DFT results

Crystal & Symmetry & Theory & Remark & Formation energy referenced to the P21/m phases of In$_6$S$_7$ and Al$_6$S$_7$ [meV per atom] \\
\hline
Al3 In3 S7 & Pm & optB88-vdW & doubtful: it includes the strain energy of another functional's geometry & -17.63 \\